Simulation summary

At the DFT (PBEsol) level, tetragonal Ba$_2$NbTiO$_6$ [P4/mmm] shows a lowest zone-center optical phonon frequency (negative if imaginary) of 97.89 1/cm. According to DFT (PBE), WO3 [Pm-3m] (-2.4% uniaxial strain along [111]) (remark: doubtful) has a lowest zone-center optical phonon frequency (negative if imaginary) of -311.8 1/cm. At the DFT (LDA) level, rhombohedral ZnCl$_2$ (zinc chloride) [R$\bar{3}$m] shows a lowest zone-center optical phonon frequency (negative if imaginary) of 135.2 1/cm. At the DFT (PBE) level, antiperovskite Ca3SnO [Pm-3m] (+1.5% biaxial strain in the (001) plane) shows a lowest zone-center optical phonon frequency (negative if imaginary) of 104.0 1/cm. At the DFT (PBEsol) level, tetragonal Sr$_2$TiSnO$_6$ [I4/m] shows a lowest zone-center optical phonon frequency (negative if imaginary) of -40.83 1/cm, an average high-frequency dielectric constant of 4.986, an orientationally averaged refractive index in the long-wavelength limit of 2.233 and a n$_e$ − n$_o$ of 0.019. At the DFT (PBEsol) level, cubic perovskite calcium stannate shows a lowest zone-center optical phonon frequency (negative if imaginary) of -147.9 1/cm. According to PBE+D3(BJ), MgCdTe2 [P-4m2] (-2.4% uniaxial strain along [001]) has a lowest zone-center optical phonon frequency (negative if imaginary) of 37.19 1/cm. At the DFT (r2SCAN) level, antifluorite magnesium stannide shows a lowest zone-center optical phonon frequency (negative if imaginary) of 193.5 1/cm. According to SevenNet-0 (machine-learned potential), orthorhombic Pb$_2$NbSnO$_6$ [Pmm2] has a lowest zone-center optical phonon frequency (negative if imaginary) of -93.72 1/cm. At the GFN1-xTB (tight binding) level, CaF2-type cobalt disilicide (-1.6% biaxial strain in the (001) plane) shows a lowest zone-center optical phonon frequency (negative if imaginary) of 285.4 1/cm. At the rev-vdW-DF2 level, trigonal ZrOS (zirconium oxysulfide) [P3m1] shows a lowest zone-center optical phonon frequency (negative if imaginary) of 205.3 1/cm. According to SevenNet-0+D3(BJ) (machine-learned potential), tetragonal LiBiTi$_2$O$_6$ [P4/mmm] has a lowest zone-center optical phonon frequency (negative if imaginary) of -262.5 1/cm.